{"compound": "cubic Bi2Ge2O7", "space_group": "Fd-3m", "method": "r2SCAN meta-GGA", "atomic volume [Å^3/atom]": 12.0}
{"compound": "orthorhombic MgGa2Te4", "space_group": "Fmm2", "method": "HSE12", "median energy of optical excitations [eV]": 5.292}
{"compound": "rhombohedral SnSe2 (stannic selenide)", "space_group": "R-3m", "system": "+1% uniaxial deformation along [11-20]", "method": "rev-vdW-DF2", "density of states within about 0.2 eV of the Fermi energy [states/eV per atom]": 0.202, "average electron speed at the Fermi level [10⁵ m/s]": 2.414, "strain-induced change in total energy [meV atom⁻¹]": 0.682, "σ (uniaxial, tension positive) [GPa]": 0.782}
{"compound": "DyCsSe2", "space_group": "R-3m", "system": "on the lattice of DyTlSe2", "method": "HISS", "largest on-site spin moment [Bohr magnetons]": 4.880}
{"compound": "orthorhombic ZnHg2SSe2", "space_group": "Cmc2_1", "method": "PET-MAD-S 1.6 (machine-learned potential)", "Voigt–Reuss–Hill shear modulus [GPa]": 17.92, "Young's modulus E in the Hill approximation [GPa]": 48.43, "Poisson's ratio (Voigt–Reuss–Hill average)": 0.351, "vL (polycrystal) [km/s]": 3.340, "polycrystalline transverse sound velocity [km/s]": 1.599, "θD^el [K]": 180.9}
{"compound": "tetragonal PdPt2Al", "space_group": "P4/mmm", "method": "SevenNet-0 (machine-learned potential)", "lowest zone-center optical phonon frequency (negative if imaginary) [cm^-1]": 69.63}
{"compound": "monoclinic Nb2MoTe6", "space_group": "C2/m", "method": "OFR2", "remark": "doubtful", "density of states within about 0.2 eV of the Fermi energy [states/eV per atom]": 0.337}
{"compound": "tetragonal TaNi2Al5", "space_group": "I4/mmm", "method": "r2SCAN meta-GGA", "atomic volume [Å^3/atom]": 13.7}